DFT results

Calculations on orthorhombic Rb3Ag2O4 (No. 63) with r2SCAN yield a principal component of the electric field gradient at the oxygen site of -10.4 ×10²¹ V/m², an asymmetry parameter of the electric field gradient at O of 0.79, an absolute value of the nuclear quadrupole coupling constant of oxygen of 6.44 MHz and a highest pure quadrupole resonance frequency of oxygen of 1.76 MHz.
With r2SCAN+rVV10, we obtain for monoclinic C3H9N9O (No. 4) a principal component of the electric field gradient at the oxygen site of -13.0 ×10²¹ V/m², an asymmetry parameter of the electric field gradient at O of 0.67, an absolute value of the nuclear quadrupole coupling constant of oxygen of 8.06 MHz and a highest pure quadrupole resonance frequency of oxygen of 2.25 MHz.
Calculations on hexagonal Y2ZnIn3 (No. 194) with r2SCAN yield a principal component of the electric field gradient at the yttrium site of -3.74 ×10²¹ V/m², an asymmetry parameter of the electric field gradient at Y of 0.00, a principal component of the electric field gradient at the zinc site of 3.91 ×10²¹ V/m², an asymmetry parameter of the electric field gradient at Zn of 0.00, an absolute value of the nuclear quadrupole coupling constant of zinc of 11.5 MHz and a highest pure quadrupole resonance frequency of zinc of 3.46 MHz.
With r2SCAN+rVV10, we obtain for triclinic C16H12N2O6Zn (No. 2) a principal component of the electric field gradient at the zinc site of 4.88 ×10²¹ V/m², an asymmetry parameter of the electric field gradient at Zn of 0.50, an absolute value of the nuclear quadrupole coupling constant of zinc of 14.4 MHz and a highest pure quadrupole resonance frequency of zinc of 4.13 MHz.
Calculations on SrZnV2O7 (P21/c) with r2SCAN yield a principal component of the electric field gradient at the strontium site of -1.45 ×10²¹ V/m², an asymmetry parameter of the electric field gradient at Sr of 0.68, an absolute value of the nuclear quadrupole coupling constant of strontium of 10.7 MHz, a highest pure quadrupole resonance frequency of strontium of 1.72 MHz, a principal component of the electric field gradient at the zinc site of -3.40 ×10²¹ V/m² and an asymmetry parameter of the electric field gradient at Zn of 0.76.
With r2SCAN, we obtain for LaScO3 (R-3c) a principal component of the electric field gradient at the lanthanum site of 17.8 ×10²¹ V/m², an asymmetry parameter of the electric field gradient at La of 0.00, an absolute value of the nuclear quadrupole coupling constant of lanthanum of 88.4 MHz, a highest pure quadrupole resonance frequency of lanthanum of 18.9 MHz, a principal component of the electric field gradient at the scandium site of 1.50 ×10²¹ V/m² and an asymmetry parameter of the electric field gradient at Sc of 0.00.
With r2SCAN, we obtain for monoclinic Sc2Pd3Zn4 (No. 12) a principal component of the electric field gradient at the scandium site of 4.18 ×10²¹ V/m², an asymmetry parameter of the electric field gradient at Sc of 0.11, an absolute value of the nuclear quadrupole coupling constant of scandium of 22.2 MHz and a highest pure quadrupole resonance frequency of scandium of 4.76 MHz.
Calculations on Zn2Sn2As3N (C2) with r2SCAN yield a principal component of the electric field gradient at the zinc site of -4.77 ×10²¹ V/m², an asymmetry parameter of the electric field gradient at Zn of 0.42, an absolute value of the nuclear quadrupole coupling constant of zinc of 14.1 MHz, a highest pure quadrupole resonance frequency of zinc of 4.08 MHz, a principal component of the electric field gradient at the tin site of -4.85 ×10²¹ V/m² and an asymmetry parameter of the electric field gradient at Sn of 0.58.
Calculations on Cs2TaSI5 (I4mm) with r2SCAN+rVV10 yield a principal component of the electric field gradient at the cesium site of -2.87 ×10²¹ V/m², an asymmetry parameter of the electric field gradient at Cs of 0.49, an absolute value of the nuclear quadrupole coupling constant of cesium of 0.238 MHz, a highest pure quadrupole resonance frequency of cesium of 0.050 MHz, a principal component of the electric field gradient at the tantalum site of -27.4 ×10²¹ V/m² and an asymmetry parameter of the electric field gradient at Ta of 0.00.
With r2SCAN, we obtain for tetragonal HgGaAlS4 (No. 82) a principal component of the electric field gradient at the gallium site of -1.27 ×10²¹ V/m², an asymmetry parameter of the electric field gradient at Ga of 0.00, an absolute value of the nuclear quadrupole coupling constant of gallium of 5.25 MHz, a highest pure quadrupole resonance frequency of gallium of 2.62 MHz, a principal component of the electric field gradient at the aluminum site of 0.50 ×10²¹ V/m² and an asymmetry parameter of the electric field gradient at Al of 0.00.
With r2SCAN+rVV10, we obtain for orthorhombic Rb2Pa2S5 (No. 64) a principal component of the electric field gradient at the rubidium site of -4.94 ×10²¹ V/m², an asymmetry parameter of the electric field gradient at Rb of 0.62, an absolute value of the nuclear quadrupole coupling constant of rubidium of 16.0 MHz and a highest pure quadrupole resonance frequency of rubidium of 8.48 MHz.
Calculations on orthorhombic Ba7AsS5 (No. 63) with r2SCAN+rVV10 yield a principal component of the electric field gradient at the arsenic site of -8.67 ×10²¹ V/m², an asymmetry parameter of the electric field gradient at As of 0.62, an absolute value of the nuclear quadrupole coupling constant of arsenic of 65.2 MHz and a highest pure quadrupole resonance frequency of arsenic of 34.6 MHz.
With r2SCAN, we obtain for orthorhombic Y2RuRhAl (No. 44) a principal component of the electric field gradient at the yttrium site of -6.35 ×10²¹ V/m², an asymmetry parameter of the electric field gradient at Y of 0.38, a principal component of the electric field gradient at the ruthenium site of -14.6 ×10²¹ V/m², an asymmetry parameter of the electric field gradient at Ru of 0.39, an absolute value of the nuclear quadrupole coupling constant of ruthenium of 162 MHz and a highest pure quadrupole resonance frequency of ruthenium of 47.4 MHz.
Calculations on orthorhombic Ba2TaO3N (No. 63) with r2SCAN yield a principal component of the electric field gradient at the barium site of -5.36 ×10²¹ V/m², an asymmetry parameter of the electric field gradient at Ba of 0.01, an absolute value of the nuclear quadrupole coupling constant of barium of 30.6 MHz, a highest pure quadrupole resonance frequency of barium of 15.3 MHz, a principal component of the electric field gradient at the tantalum site of 3.40 ×10²¹ V/m² and an asymmetry parameter of the electric field gradient at Ta of 0.97.
Calculations on triclinic C14H14Au2Cl2FeO2 (No. 2) with r2SCAN+rVV10 yield a principal component of the electric field gradient at the iron site of 9.70 ×10²¹ V/m² and an asymmetry parameter of the electric field gradient at Fe of 0.59.
Calculations on Tm4RhIn (F-43m) with r2SCAN yield a principal component of the electric field gradient at the rhodium site of 10.7 ×10²¹ V/m², an asymmetry parameter of the electric field gradient at Rh of 0.00, a principal component of the electric field gradient at the indium site of 11.2 ×10²¹ V/m², an asymmetry parameter of the electric field gradient at In of 0.00, an absolute value of the nuclear quadrupole coupling constant of indium of 208 MHz and a highest pure quadrupole resonance frequency of indium of 34.7 MHz.
With r2SCAN, we obtain for tetragonal TaNb2Mn (No. 139) a principal component of the electric field gradient at the tantalum site of 4.79 ×10²¹ V/m², an asymmetry parameter of the electric field gradient at Ta of 0.00, an absolute value of the nuclear quadrupole coupling constant of tantalum of 367 MHz, a highest pure quadrupole resonance frequency of tantalum of 78.7 MHz, a principal component of the electric field gradient at the manganese site of -3.29 ×10²¹ V/m² and an asymmetry parameter of the electric field gradient at Mn of 0.00.
Calculations on orthorhombic Ba4SrS5 (No. 71) with r2SCAN+rVV10 yield a principal component of the electric field gradient at the strontium site of 2.28 ×10²¹ V/m², an asymmetry parameter of the electric field gradient at Sr of 0.80, an absolute value of the nuclear quadrupole coupling constant of strontium of 16.8 MHz and a highest pure quadrupole resonance frequency of strontium of 2.66 MHz.
Calculations on monoclinic Ca3Sc2Bi4 (No. 12) with r2SCAN+rVV10 yield a principal component of the electric field gradient at the scandium site of -0.93 ×10²¹ V/m², an asymmetry parameter of the electric field gradient at Sc of 0.15, an absolute value of the nuclear quadrupole coupling constant of scandium of 4.96 MHz and a highest pure quadrupole resonance frequency of scandium of 1.06 MHz.
With r2SCAN, we obtain for orthorhombic Sc3CS2 (No. 71) a principal component of the electric field gradient at the carbon site of 1.45 ×10²¹ V/m², an asymmetry parameter of the electric field gradient at C of 0.15, a principal component of the electric field gradient at the sulfur site of 1.60 ×10²¹ V/m², an asymmetry parameter of the electric field gradient at S of 0.35, an absolute value of the nuclear quadrupole coupling constant of sulfur of 2.68 MHz and a highest pure quadrupole resonance frequency of sulfur of 1.37 MHz.
Calculations on CoMnAlO4 (P4122) with r2SCAN+U yield a principal component of the electric field gradient at the cobalt site of -1.52 ×10²¹ V/m², an asymmetry parameter of the electric field gradient at Co of 0.44, an absolute value of the nuclear quadrupole coupling constant of cobalt of 15.5 MHz, a highest pure quadrupole resonance frequency of cobalt of 3.25 MHz, a principal component of the electric field gradient at the manganese site of -4.89 ×10²¹ V/m² and an asymmetry parameter of the electric field gradient at Mn of 0.88.
Calculations on La2MgNi3Ge4 (P-4m2) with r2SCAN yield a principal component of the electric field gradient at the lanthanum site of 5.99 ×10²¹ V/m², an asymmetry parameter of the electric field gradient at La of 0.15, an absolute value of the nuclear quadrupole coupling constant of lanthanum of 29.8 MHz, a highest pure quadrupole resonance frequency of lanthanum of 6.38 MHz, a principal component of the electric field gradient at the magnesium site of -0.49 ×10²¹ V/m² and an asymmetry parameter of the electric field gradient at Mg of 0.00.
With r2SCAN, we obtain for monoclinic La(CN2)Cl (No. 11) a principal component of the electric field gradient at the lanthanum site of -12.4 ×10²¹ V/m², an asymmetry parameter of the electric field gradient at La of 0.20, an absolute value of the nuclear quadrupole coupling constant of lanthanum of 61.7 MHz, a highest pure quadrupole resonance frequency of lanthanum of 13.2 MHz, a principal component of the electric field gradient at the carbon site of -4.08 ×10²¹ V/m² and an asymmetry parameter of the electric field gradient at C of 0.18.
Calculations on cubic Cs2LiPuCl6 (No. 225) with r2SCAN+U yield a principal component of the electric field gradient at the cesium site of 0.007 ×10²¹ V/m², an asymmetry parameter of the electric field gradient at Cs of 0.00, an absolute value of the nuclear quadrupole coupling constant of cesium of 0.0006 MHz, a highest pure quadrupole resonance frequency of cesium of 0.0001 MHz, a principal component of the electric field gradient at the lithium site of -0.015 ×10²¹ V/m² and an asymmetry parameter of the electric field gradient at Li of 0.00.
Calculations on tetragonal NbNi14Cu (No. 123) with r2SCAN yield a principal component of the electric field gradient at the niobium site of -2.82 ×10²¹ V/m², an asymmetry parameter of the electric field gradient at Nb of 0.00, an absolute value of the nuclear quadrupole coupling constant of niobium of 21.8 MHz, a highest pure quadrupole resonance frequency of niobium of 3.64 MHz and a principal component of the electric field gradient at the copper site of -0.03 ×10²¹ V/m².
Calculations on orthorhombic Mg2PtZn (No. 59) with r2SCAN yield a principal component of the electric field gradient at the magnesium site of 0.42 ×10²¹ V/m², an asymmetry parameter of the electric field gradient at Mg of 0.69, an absolute value of the nuclear quadrupole coupling constant of magnesium of 2.04 MHz, a highest pure quadrupole resonance frequency of magnesium of 0.569 MHz, a principal component of the electric field gradient at the zinc site of 2.15 ×10²¹ V/m² and an asymmetry parameter of the electric field gradient at Zn of 0.33.
With r2SCAN+rVV10, we obtain for monoclinic Rb2Ta3Cl9 (No. 12) a principal component of the electric field gradient at the rubidium site of -3.83 ×10²¹ V/m², an asymmetry parameter of the electric field gradient at Rb of 0.48, an absolute value of the nuclear quadrupole coupling constant of rubidium of 12.4 MHz and a highest pure quadrupole resonance frequency of rubidium of 6.41 MHz.
With r2SCAN, we obtain for monoclinic Mg2AgGa2Al2 (No. 12) a principal component of the electric field gradient at the magnesium site of 0.84 ×10²¹ V/m², an asymmetry parameter of the electric field gradient at Mg of 0.07, an absolute value of the nuclear quadrupole coupling constant of magnesium of 4.05 MHz, a highest pure quadrupole resonance frequency of magnesium of 1.21 MHz, a principal component of the electric field gradient at the silver site of 8.20 ×10²¹ V/m² and an asymmetry parameter of the electric field gradient at Ag of 0.86.
Calculations on orthorhombic RbTl2F3 (No. 26) with r2SCAN+rVV10 yield a principal component of the electric field gradient at the rubidium site of -1.51 ×10²¹ V/m², an asymmetry parameter of the electric field gradient at Rb of 0.17, an absolute value of the nuclear quadrupole coupling constant of rubidium of 4.88 MHz and a highest pure quadrupole resonance frequency of rubidium of 2.45 MHz.
Calculations on trigonal CsRbAlF6 (No. 156) with r2SCAN yield a principal component of the electric field gradient at the cesium site of 2.49 ×10²¹ V/m², an asymmetry parameter of the electric field gradient at Cs of 0.00, an absolute value of the nuclear quadrupole coupling constant of cesium of 0.207 MHz, a highest pure quadrupole resonance frequency of cesium of 0.044 MHz, a principal component of the electric field gradient at the rubidium site of 1.41 ×10²¹ V/m² and an asymmetry parameter of the electric field gradient at Rb of 0.00.
With r2SCAN+rVV10, we obtain for tetragonal Y4GeBi2 (No. 122) a principal component of the electric field gradient at the yttrium site of 2.30 ×10²¹ V/m², an asymmetry parameter of the electric field gradient at Y of 0.95, a principal component of the electric field gradient at the germanium site of 8.05 ×10²¹ V/m², an asymmetry parameter of the electric field gradient at Ge of 0.00, an absolute value of the nuclear quadrupole coupling constant of germanium of 38.1 MHz and a highest pure quadrupole resonance frequency of germanium of 6.36 MHz.
With r2SCAN, we obtain for trigonal Cs3Ag2PbF9 (No. 164) a principal component of the electric field gradient at the silver site of -0.24 ×10²¹ V/m², an asymmetry parameter of the electric field gradient at Ag of 0.00, a principal component of the electric field gradient at the lead site of -0.95 ×10²¹ V/m² and an asymmetry parameter of the electric field gradient at Pb of 0.00.